formula  space group  case  functional  remark  result
monoclinic hafnia  -  complex formed by a substitutional nitrogen impurity at the oxygen site and a substitutional indium impurity at the hafnium site, charge -1, spin 1/2, on the O site with 3 Hf at a mean 2.08 Å, about C1 symmetry, nucleus: O with 3 Hf at 2.04 to 2.14 Å, 2.81 Å from the atom with the most spin  r²SCAN on HSE06 geometries  this charge is never the stable one; in a test radical the isotropic part was over 25% off the all-electron value  ¹⁷O Fermi contact term -10.7 MHz; ¹⁷O dipolar hyperfine coupling T (A∥ = a_iso + 2T) -5.84 MHz
HZO (HfZrO₄)  Pc, no. 7  complex formed by a vacancy on the oxygen sublattice and a substitutional yttrium impurity at the hafnium site, polar orthorhombic phase, Hf and Zr in alternate (001) planes, charge 0, spin 1/2, on the O site with 2 Hf and 1 Zr at a mean 2.11 Å, about C1 symmetry, nucleus: O with 2 Hf at 2.08 to 2.34 Å and 2 Zr at 2.17 to 2.22 Å, 2.22 Å from the atom with the most spin  PBEsol on HSE06 geometries  -  ¹⁷O Fermi contact term -10.3 MHz; ¹⁷O dipolar hyperfine coupling T (A∥ = a_iso + 2T) -4.02 MHz; ∫(ρ↑ − ρ↓) dV over the atom's Voronoi cell 0.067 electrons
alpha-aluminum oxide  -  complex formed by a vacancy on the aluminum sublattice and a substitutional gallium impurity at the aluminum site, charge 0, spin 3/2, about C1 symmetry, nucleus: O with 3 Al at 1.85 to 2.06 Å and 1 Ga at 2.05 Å, 2.34 Å from the atom with the most spin  DD-PBE0 on HSE06 geometries  a state with opposed spins is lower; the ground state is unsure  ¹⁷O Fermi contact term -11.3 MHz; ¹⁷O dipolar hyperfine coupling T (A∥ = a_iso + 2T) -7.42 MHz; quadrupolar coupling constant χ of oxygen-17 3.31 MHz; ∫(ρ↑ − ρ↓) dV over the atom's Voronoi cell 0.125 electrons
m-zirconium dioxide  -  substitutional nickel impurity at the zirconium site, charge -1, spin 1/2, about C1 symmetry, nucleus: O with 3 Zr at 2.13 to 2.39 Å and 1 Ni at 2.19 Å, 2.19 Å from the atom with the most spin  r²SCAN on HSE06 geometries  in a test radical the isotropic part was over 25% off the all-electron value  ¹⁷O Fermi contact term -7.03 MHz; ¹⁷O dipolar hyperfine coupling T (A∥ = a_iso + 2T) 1.76 MHz
hafnium silicate (HfSiO₄)  I4₁/amd, no. 141  complex formed by hydrogen in an interstitial position and a substitutional yttrium impurity at the hafnium site, charge -1, spin 1/2, about C1 symmetry, nucleus: O with 1 Si at 1.65 Å and 2 Hf at 2.13 to 2.20 Å, 2.11 Å from the atom with the most spin  r²SCAN on HSE06 geometries  this charge is never the stable one; in a test radical the isotropic part was over 25% off the all-electron value  ¹⁷O Fermi contact term -35.0 MHz; ¹⁷O dipolar hyperfine coupling T (A∥ = a_iso + 2T) -9.25 MHz
β-gallium(III) oxide  -  complex formed by a substitutional zinc impurity at the gallium site and a substitutional iron impurity at the gallium site, charge -1, spin 5/2, on the Ga site with 4 O at a mean 1.84 Å and the Ga site with 6 O at a mean 2.00 Å, about C1 symmetry, nucleus: O with 1 Fe at 1.88 Å, 1 Ga at 1.89 Å and 1 Zn at 1.93 Å, 1.88 Å from the atom with the most spin  r²SCAN on HSE06 geometries  in a test radical the isotropic part was over 25% off the all-electron value  ¹⁷O Fermi contact term -16.5 MHz; ¹⁷O dipolar hyperfine coupling T (A∥ = a_iso + 2T) -2.42 MHz
rutile GeO2  P42/mnm  Cu on Ge's site, charge -2, spin 1/2, about C2h symmetry, nucleus: O with 2 Ge at 1.79 Å and 1 Cu at 2.05 Å, 2.05 Å from the atom with the most spin, mean of 2 alike  DD-PBE0 on HSE06 geometries  -  ¹⁷O Fermi contact term -2.32 MHz; ¹⁷O dipolar hyperfine coupling T (A∥ = a_iso + 2T) -1.72 MHz; quadrupolar coupling constant χ of oxygen-17 6.96 MHz; ∫(ρ↑ − ρ↓) dV over the atom's Voronoi cell 0.002 electrons
tetragonal STO  -  substitutional rhenium impurity at the titanium site, charge 0, spin 3/2, about C4h symmetry, nucleus: O with 2 Ti at 1.93 to 1.98 Å and 3 Sr at 2.75 to 2.76 Å, 4.38 Å from the atom with the most spin, mean of 24 alike  PBEsol on HSE06 geometries  some of the distortion may be the host's own  ¹⁷O Fermi contact term 0.07 MHz; ¹⁷O dipolar hyperfine coupling T (A∥ = a_iso + 2T) -0.21 MHz; quadrupolar coupling constant χ of oxygen-17 -0.52 MHz; ∫(ρ↑ − ρ↓) dV over the atom's Voronoi cell 0.004 electrons